hexagonal GaN [P63mc, #186], glide on (10-10) with slip vector 1/3[-12-10], slip between atomic layers 1.86 Å apart, 3% tension along the plane normal, energies as enthalpies at fixed normal stress / HSE06 on r2SCAN geometries (remark: not checked against measurements) / unstable stacking fault energy γ_usf with relaxation only normal to the slip plane 2386 mJ/m²
cubic CdTe [F-43m, #216], glide on (111) with slip vector 1/6[11-2], glide set, n = 2×10²⁰ cm⁻³ / r2SCAN (remark: not checked against measurements) / unstable stacking fault energy γ_usf with relaxation only normal to the slip plane 502 mJ/m² / u_max/u_slip on the γ-line, with relaxation only perpendicular to the slip plane 0.5 / τ_max (relaxed only along the normal) 6.31 GPa / γ-surface energy at the full slip vector, atoms relaxed only perpendicular to the slip plane 11.1 mJ/m²
cubic ZnS [F-43m, #216], glide on (111) with slip vector 1/2[1-10], glide set / PBEsol on r2SCAN geometries (remark: not checked against measurements) / unstable stacking-fault energy, also relaxed sideways 805 mJ/m²
GaSb [F-43m], slip by 1/6[11-2] on (111), in the glide set, beside an intrinsic fault, as in twinning / r2SCAN (remark: not checked against measurements) / unstable stacking energy measured from the perfect lattice, with relaxation only perpendicular to the slip plane 1136 mJ/m² / u_max/u_slip on the γ-line, with relaxation only perpendicular to the slip plane 0.5 / τ_max (relaxed only along the normal) 14.77 GPa / γ at the end point of the slip curve, zero at the perfect crystal, atoms relaxed only perpendicular to the slip plane 48.9 mJ/m²